Simulation summary

MACE-MPA-0+D3(BJ) (machine-learned potential) gives YBO₂Se in Cmc2₁ (uniaxial strain ∥ [010]: +1.2%) a volume of 19 Å³/atom.